Computed values

Within SCAN, WCrSb4 (I422) (remark: doubtful: it includes the strain energy of another functional's geometry) is found to have a mixing energy relative to CrSb2 and WSb2 in the I4/mcm structure of -4.204 meV atom⁻¹.
CrW3Sb8 (P422) was studied in SCAN (remark: not the ground state; doubtful: it includes the strain energy of another functional's geometry), where its mixing energy relative to CrSb2 and WSb2 in the I4/mcm structure equals -7.882 meV atom⁻¹.